{"compound": "Yb2Si2O7", "system": "slab model of the (110) surface, about 11 Å thick, with Se for the outermost O", "method": "rMS-RPBEl", "remark": "4f levels left out", "ionization energy [eV]": 6.56}
{"compound": "wolframite-type MgWO4(001) slab", "space_group": "#13", "system": "7.4 Å film", "method": "DFT (PBEsol)", "ionization energy [eV]": 6.92}
{"compound": "YbNiC2", "space_group": "Amm2", "system": "(010) surface, 4.5 Å film", "method": "DFT (r2SCAN)", "remark": "4f levels left out", "ionization energy [eV]": 4.32}
{"compound": "BaHfSe3(001) slab", "space_group": "#63", "system": "7.8 Å film", "method": "hybrid DFT (HSE06)", "ionization energy [eV]": 4.93}
{"compound": "GaAl4P4As", "space_group": "Imm2", "system": "(100) surface, 3.9 Å film", "method": "DFT (PBEsol)", "ionization energy [eV]": 5.86}
{"compound": "SrScAgTe3", "space_group": "P21/m", "system": "(001) surface, 9.5 Å film", "method": "hybrid DFT (HSE06)", "ionization energy [eV]": 5.50}
{"compound": "YHBrI", "space_group": "#186", "system": "freestanding sheet, 4 layers", "method": "optB88-vdW", "remark": "doubtful", "ionization energy [eV]": 5.50}
{"compound": "ordered In0.2Ga0.8As0.2Sb0.8(11-20) slab", "space_group": "#160", "system": "6.5 Å film", "method": "BEEF-vdW", "ionization energy [eV]": 4.93}
{"compound": "ordered K2.5Li0.5Sb(10-10) slab", "space_group": "#166", "system": "5.1 Å film", "method": "hybrid DFT (HSE06)", "ionization energy [eV]": 2.05}
{"compound": "YGaF6(001) slab", "space_group": "#225", "system": "16.2 Å film", "method": "mBEEF", "ionization energy [eV]": 9.37}
{"compound": "Ba2LaRhO6(110) slab", "space_group": "#225", "system": "6.0 Å film", "method": "DFT (PBEsol)", "ionization energy [eV]": 3.55}
{"compound": "MnTa2F12", "system": "neutral F vacancy (site 6 of 6) in a sheet, 30-atom cell", "method": "hybrid DFT (HSE06)", "ionization energy [eV]": 6.53}
{"compound": "MgZnTe2", "space_group": "I-42d", "system": "(110) surface, 11.1 Å film", "method": "PBEsol+D3(BJ)", "ionization energy [eV]": 5.52}
{"compound": "SnZnSeTe", "space_group": "#186", "system": "freestanding sheet, 1 layer", "method": "hybrid DFT (HSE06)", "remark": "doubtful", "ionization energy [eV]": 6.51}
{"compound": "In2Si2TeS5", "system": "sheet", "method": "HSEsol", "remark": "doubtful", "ionization energy [eV]": 6.70}
{"compound": "CdHg3S2Te2", "space_group": "R3m", "system": "(11-20) surface, 10.9 Å film", "method": "hybrid DFT (HSE06)", "ionization energy [eV]": 5.71}
{"compound": "InTeS", "space_group": "P21/c", "system": "(010) surface, 10.4 Å film", "method": "PBEsol+D3(BJ)", "ionization energy [eV]": 5.49}
{"compound": "ordered InP0.5As0.25Sb0.25(11-20) slab", "space_group": "#156", "system": "10.7 Å film", "method": "DFT (PBEsol)", "ionization energy [eV]": 4.86}
{"compound": "PbCdSe2(10-10) slab", "space_group": "#186", "system": "3.7 Å film", "method": "rSCAN", "ionization energy [eV]": 5.34}
{"compound": "La2Pd2O5", "space_group": "P42/m", "system": "(110) surface, 9.4 Å film", "method": "TASK", "ionization energy [eV]": 2.85}
{"compound": "CsNa2F3(010) slab", "space_group": "#71", "system": "9.1 Å film", "method": "DFT (r2SCAN)", "ionization energy [eV]": 6.44}
{"compound": "LiMnIrO6(11-20) slab", "space_group": "#149", "system": "5.0 Å film", "method": "r2SCAN+rVV10", "ionization energy [eV]": 6.97}
{"compound": "Ta2NbO6(100) slab", "space_group": "#136", "system": "9.9 Å film", "method": "DFT (r2SCAN)", "ionization energy [eV]": 5.08}
{"compound": "Hf2ZrS4Se2", "space_group": "C2", "system": "sheet, 3 layers", "method": "DFT (r2SCAN)", "ionization energy [eV]": 6.37}